DFT results

Task: estimate the HISS result for an N vacancy with added O near the interface of Si3N4 on the polar faces of GaN (1.4 Å into the GaN from interface 1, the Ga face, (0001), of GaN against Si3N4) (remark: one site in one model; not checked against measurements).
Answer: passivation reaction energy (negative if exothermic) exchanging atoms with O2 molecules (Fermi level at mid-gap of GaN) -5.55 eV and passivation reaction energy (negative if exothermic) from H2O, releasing H2 (Fermi level at mid-gap of GaN) -2.79 eV

Task: estimate the DFT (PBEsol) result for zinc cluster containing 3 atoms, supported on titanium(0001) (most stable configuration found, no reaction with the surface) (remark: the same calculation in r2SCAN+rVV10 missed its lab check; the program warned about an electronic state; the slab's magnetism may be an artefact).
Answer: binding energy per atom against isolated adatoms (positive if bound) 0.06 eV, energy to detach one atom as an isolated adatom 0.12 eV, energy per atom relative to the bulk metal -0.35 eV and binding energy per atom against free atoms (positive if bound) 1.93 eV

Task: estimate the r2SCAN+rVV10 result for polar orthorhombic Hf0.5Zr0.5O2 (space group Pca2_1) with 6.25% of the cations replaced by La and 6.25% by Ta ((001) film, -2% biaxial strain, Hf14Zr14La2Ta2O64 SQS cell, homogeneous polarization switching via Pbcm with O crossing the cation planes).
Answer: volume per cation site (at the transition state) 33.05 Å³ and theoretical band gap (at the transition state) 4.03 eV

Q: What does ωB97M-V/C-PCM//B3LYP-D4 give for the aqueous cleavage of the Si-O bond of SiF3-OHf(OH)3 (a cluster model of a silicate of Hf) by OH⁻ (3 further explicit waters, etchant at 1 mol/L, an alternative to the lowest path found, associative path) (remark: this method missed its lab check; the metal has fewer neighbors than in many solids, so may react far more easily than its film; the metal may hold too few waters; forms with a further bridge, which can be much lower, were left out)?
A: The Gibbs energy barrier at 25 °C (largest rise from the reactants or any minimum reached first) is 62.3 kJ/mol.

Task: estimate the TASK result for O-vacancy defect near the interface of an amorphous ZrO2 film on amorphous Al2O3 (d = 0.1 Å from interface 1 into a-Al2O3, first shell 2 Al / 1 Zr) (remark: one site in one model; one charge is only metastable; the same calculation in HSE06 missed its lab check).
Answer: transition level above valence band of amorphous ZrO2 (-1/-2) 4.93 eV

Q: What does RPBE on rescaled rev-vdW-DF2 geometries give for ruthenium incorporated at one Al lattice site 2.9 Å beneath the NiAl(100) surface (Al-terminated) (remark: the same calculation in rev-vdW-DF2 missed its lab check on pure metals; the clean slab may be magnetic)?
A: The substitution energy (Ru taken from solid Ru, Al returned to solid Al) is 1.30 eV.

Task: estimate the HSE06 on r2SCAN geometries result for cubic AlSb in F-43m ((111)[1-10] shear loading, all other σij = 0) (remark: the same calculation in r2SCAN missed its lab check; a rough estimate, from a coarse k-mesh).
Answer: ideal shear strength (estimated at r2SCAN's peak strain) 5.44 GPa

Task: estimate the r2SCAN meta-GGA result for a Ga atom (bonded to 4 O; 3.53 Å from the defect) at an O vacancy (charge 0; the missing O was bonded to 2 Ga and 1 Zn; nearest metals Ga at 1.5 Å, Ga at 1.6 Å, Zn at 2.7 Å, Ga at 3.0 Å and Ga at 3.5 Å) in amorphous In-Ga-Zn oxide (In:Ga:Zn = 1:4:1) (remark: not checked against measurements; a learned potential made the glass; with the core hole its sign may differ).
Answer: initial-state Ga 1s binding-energy shift (relative to its element's mean in the defect-free film) 0.04 eV and initial-state Ga 1s binding-energy shift (relative to the same atom without the defect) -0.01 eV